DFT results

| formula | space group | case | functional | density of states within about 0.4 eV of the Fermi level [states/eV per atom] |
|---|---|---|---|---|
| InGaS2 | #140 | neutral Vac_Ga, 32-atom simulation cell | r2SCAN-L | 0.340 |